Calculated properties

Task: estimate the r2SCAN+rVV10 result for the band of the antisymmetric Al-C stretch of CH3 bonded to Al (mixed with the rock of CH3 bonded to Al; the higher in wavenumber of 2 such; 2 modes per cell) at the reacting site after the step O-SiMe3* + Al2Me6 → O-Al2Me5* + SiMe4 (earlier: SiMe3(NMe2) binds at O-H and loses NMe2 as HNMe2) on hydroxylated α-Al2O3(0001) surface with 15.3 bridging OH groups per nm² (1.4 nm² cell) (remark: not checked against measurements; the product may have lower forms).
Answer: out-of-plane IR intensity per cell 2.5 km/mol

Task: estimate the r2SCAN on HSE06 geometries result for a pair made of a Li substitutional on Ga and a Zr substitutional on Ga in monoclinic Ga2O3 (charge 0, spin 1/2, on the Ga site with 4 O at a mean 1.84 Å and the Ga site with 6 O at a mean 2.00 Å, about C1 symmetry, nucleus: Zr with 6 O at 1.92 to 2.29 Å, part of the defect, 4.48 Å from the atom with the most spin) (remark: the isotropic part lacks core polarization; in a test radical the isotropic part was over 25% off the all-electron value).
Answer: axial hyperfine parameter b of ⁹¹Zr (defined by A∥ = a + 2b) -0.21 MHz

Q: What does HSE06 give for a pair made of a C substitutional on Si and a Na interstitial defect in α-quartz SiO2 (space group P3221) (in its lowest form at each charge) (remark: not checked against measurements)?
A: The V_rel (q = +1, E_F = VBM) is -29.3 Å3, the relaxation volume for q = +1, E_F at the CBM is -12.5 Å3, the strain derivative of the defect formation energy, dE_f/dε, for biaxial tension in the (001) plane, q = +1, E_F at the VBM is 81 meV/%, the rate of change of the formation energy with uniaxial-stress tensile strain along [100], q = +1, Fermi energy at the valence band edge, lowest value over orientations is 8 meV/% and the max ∂E_form/∂ε for [100] uniaxial stress, tension positive, maximum taken over orientations, charge state q = +1, ε_F = VBM is 79 meV/%.

Q: What does DD-PBE0 on HSE06 geometries give for a pair made of a B substitutional on Ga and an In substitutional on Ga in wurtzite GaN (charge +1, spin 1/2, about C1 symmetry, nucleus: N with 4 Ga at 1.95 Å, 2.97 Å from the atom with the most spin)?
A: The isotropic ¹⁴N hfcc is 4.06 MHz, the ¹⁴N anisotropic hyperfine constant b (A∥ = a + 2b) is 2.73 MHz, the ¹⁴N nuclear quadrupole coupling constant is 0.25 MHz and the integrated spin magnetization in the atom's Voronoi volume is 0.048 electrons.

Task: estimate the r2SCAN+rVV10 result for a neutral Bi atom on Ge's site in H-covered Ge(001)-2×1 (1.28 nm² cell).
Answer: average Bi–host bond length, third atomic layer, between dimer rows 2.73 Å, mean host–Bi bond length for substitutional Bi in the third atomic layer under a dimer row 2.69 Å, average Bi bond length to host neighbours, layer 4 (between dimer rows) 2.72 Å, mean Bi–host bond length in the fourth atomic layer (under a dimer row) 2.67 Å, mean bond length ⟨d(Bi–host)⟩ for Bi at a site in the 6th atomic layer 2.70 Å and mean host–Bi bond length for substitutional Bi in the ninth atomic layer 2.69 Å

Task: estimate the rev-vdW-DF2 result for Hacac adsorbed on Co/Si-terminated CoSi2(110) (Hacac: acetylacetone (enol)).
Answer: shortest interfacial C–Si bond, adsorbate C to surface Si 1.95 Å, shortest interfacial O–Si bond, adsorbate O to surface Si 1.75 Å, shortest interfacial C–Co bond, adsorbate C to surface Co 2.06 Å, longest carbon-carbon bond length in the adsorbate 1.54 Å and length of the longest C-O bond within the adsorbed species 1.50 Å

Task: estimate the PBEsol on HSE06 geometries result for an O vacancy (charge +2; 2.9 Å into the amorphous SiO2 from the interface; nearest its centre are O at 2.6 Å, O at 2.6 Å and O at 2.7 Å) in a stack of amorphous SiO2 on amorphous InGaZnO4 (model 2) (remark: atoms' shifts narrowly missed their lab check; one small model of the interface; includes a wider rearrangement of the stack; atoms move off their sites).
Answer: defect-induced Si 2p core-level binding-energy shift without final-state effects, for an individual atom 3.5 Å from the defect centre 0.51 eV, defect-induced O 1s core-level binding-energy shift without final-state effects, for an individual atom 3.6 Å from the defect centre 0.48 eV, defect-induced Si 2p core-level binding-energy shift without final-state effects, for an individual atom 3.7 Å from the defect centre 0.70 eV and defect-induced O 1s core-level binding-energy shift without final-state effects, for an individual atom 3.8 Å from the defect centre 0.56 eV

Q: What does PBEsol on HSE06 geometries give for a pair made of a C substitutional on N and a Mg substitutional on B in BN (space group F-43m) (charge -1, spin 1/2, about C3v symmetry, nucleus: N with 3 B at 1.50 Å and 1 Mg at 1.83 Å, 3.04 Å from the atom with the most spin, mean of 3 alike)?
A: The isotropic ¹⁴N hfcc is 1.79 MHz, the ¹⁴N anisotropic hyperfine constant b (A∥ = a + 2b) is 1.10 MHz, the ¹⁴N nuclear quadrupole coupling constant is -3.19 MHz and the integrated spin magnetization in the atom's Voronoi volume is 0.016 electrons.